Computed values

According to r2SCAN+rVV10, CsGdHgSe3 (Cmcm) has an occupation n_5p per Cs atom of 6.0, an occupied Cs 5p band center relative to the valence band maximum of -8.04 eV, an occupation n_5d per Gd atom of 1.9, an occupation n_4f per Gd atom of 7.1, an occupied Gd 4f band center relative to the valence band maximum of -4.59 eV and an occupation n_5d per Hg atom of 9.9.

According to DFT (r2SCAN), La3Ga2Ge2 (C2/m) has an occupation n_5d per La atom of 2.1, an E_F-referenced center of mass of the occupied La 5d partial DOS of -1.86 eV, an occupation n_4f per La atom of 0.1, an E_F-referenced center of mass of the occupied La 4f partial DOS of -1.29 eV, an occupation n_4s per Ga atom of 1.0 and an E_F-referenced center of mass of the occupied Ga 4s partial DOS of -6.75 eV.

According to DFT (r2SCAN), TlAgTeF6 (P3) has an occupation n_5s per Te atom of 1.6, an occupied Te 5s band center relative to the valence band maximum of -8.53 eV, an occupation n_5p per Te atom of 1.5, an occupied Te 5p band center relative to the valence band maximum of -5.58 eV, an occupation n_2p per F atom of 5.6 and an occupied F 2p band center relative to the valence band maximum of -3.67 eV.

At the DFT (r2SCAN) level, Co3GeSb5 (P2/m) shows an occupation n_3d per Co atom of 8.0, an E_F-referenced center of mass of the occupied Co 3d partial DOS of -2.08 eV, an occupation n_4s per Ge atom of 1.6, an E_F-referenced center of mass of the occupied Ge 4s partial DOS of -8.12 eV, an occupation n_4p per Ge atom of 2.7 and an E_F-referenced center of mass of the occupied Ge 4p partial DOS of -2.89 eV.

According to DFT (r2SCAN), Ca4PdSn8 (Pmm2) has an occupation n_4d per Pd atom of 9.4, an E_F-referenced center of mass of the occupied Pd 4d partial DOS of -3.58 eV, an occupation n_5s per Sn atom of 1.6, an E_F-referenced center of mass of the occupied Sn 5s partial DOS of -7.01 eV, an occupation n_5p per Sn atom of 3.0 and an E_F-referenced center of mass of the occupied Sn 5p partial DOS of -2.36 eV.

According to DFT (r2SCAN), La2GaAl2Si (P-6m2) has an occupation n_4p per Ga atom of 2.4, an E_F-referenced center of mass of the occupied Ga 4p partial DOS of -2.08 eV, an occupation n_3p per Al atom of 2.1, an E_F-referenced center of mass of the occupied Al 3p partial DOS of -2.71 eV, an occupation n_3p per Si atom of 3.0 and an E_F-referenced center of mass of the occupied Si 3p partial DOS of -2.87 eV.

At the r2SCAN+rVV10 level, C7H12N4O3S (P21) shows an occupation n_2p per N atom of 4.0, an occupied N 2p band center relative to the valence band maximum of -5.20 eV, an occupation n_3p per S atom of 1.5 and an occupied S 3p band center relative to the valence band maximum of -7.74 eV.

At the DFT (r2SCAN) level, Fe5Si (Cmmm) shows an occupation n_3d per Fe atom of 6.8, an E_F-referenced center of mass of the occupied Fe 3d partial DOS of -2.61 eV, an occupation n_3p per Si atom of 3.2 and an E_F-referenced center of mass of the occupied Si 3p partial DOS of -4.72 eV.